1. Sr5Nb3O12F [P63/m, hexagonal]: DFT-HSE06 computed least direct gap 6.11 eV